Compound; Case; Theory; Transition-state interatomic distance of the In–N bond made in the reaction [Å]; Transition-state interatomic distance of the In–H bond made in the reaction [Å]; Transition-state interatomic distance of the N–H bond broken in the reaction [Å]; Lower-bound estimate of the transition structure's imaginary frequency [cm^-1]
InN(000-1) surface with hydrogen adatoms; reaction InCH3(g) + H* → InH(CH3)* (insertion in a surface bond) at a surface N atom, H on 3 of every 4 surface atoms, 1.30 nm² slab cell; r²SCAN+rVV10; 3.40; 1.83; 1.81; 628